[r²SCAN] Cs2AgAuTiS4 (No. 21), at a pressure of 2 GPa: static dielectric constant ε0 = 8.2
[GGA-PBEsol] Cu3AuI4 (P-43m) (remark: doubtful): static dielectric constant ε0 = 9.9
[GGA-PBEsol] K2CuGaF6 (No. 12): static dielectric constant ε0 = 4.5
[r²SCAN] Ag2ScBO4 (I-4), +3.6% shear strain between [100] and [001]: static dielectric constant ε0 = 10.5